With rev-vdW-DF2, we obtain for the reaction Ir(MeCp)(cod)* + O* → Ir(cyclo[CCH2CH2CHCHCH2CH2CH])(MeCp)* + OH* on Ir(111) precovered with 7.4 O per nm² (1.61 nm² cell, cod: 1,5-cyclooctadiene) (remark: this method missed its lab check on clean surfaces' barriers; it binds differently on the clean surface; the clean surface's cell may differ in width) a transition-state energy relative to that on the clean surface, both referenced to the gas phase of 0.90 eV. With rev-vdW-DF2, we obtain for the reaction CH3OH* → CH3O* + H* on Ru(0001) precovered with 1.9 (Cp) per nm² (1.59 nm² cell) (remark: this method missed its lab check on clean surfaces' barriers; the clean surface's cell may differ in width) a transition-state energy relative to that on the clean surface, both referenced to the gas phase of -0.09 eV. With r2SCAN+rVV10//rev-vdW-DF2, we obtain for the H-abstraction step Mo((CH3)3CN)2(N(CH3)2)2* → Mo(CH3C(CH2)(CH3)N)((CH3)3CN)(N(CH3)2)2* + H* on Mo(321) with a NH precoverage of 9.0 per nm² (in-plane cell area 1.67 nm²) (remark: the same calculation in rev-vdW-DF2 missed its lab check on clean surfaces' barriers; the barrier may be far too high, as the path may not begin at the reactant's lowest pose; the search may have missed a lower arrangement of the layer; the clean surface was searched harder than the layer; it binds differently on the clean surface) a transition-state energy relative to that on the clean surface, both referenced to the gas phase of 4.60 eV. With r2SCAN+rVV10//rev-vdW-DF2, we obtain for the decomposition of surface-bound RhCl3 to surface-bound RhCl2 and Cl on Rh(111) with 9.9 coadsorbed O atoms per nm² (in-plane cell area 1.01 nm²) (remark: the same calculation in rev-vdW-DF2 missed its lab check on clean surfaces' barriers; the layer rearranges into a higher form than its reference, and a lower one may exist; the search may have missed a lower arrangement of the layer; the slab's lower magnetic state isn't used; the clean surface's value is doubtful) a transition-state energy relative to that on the clean surface, both referenced to the gas phase of 2.93 eV.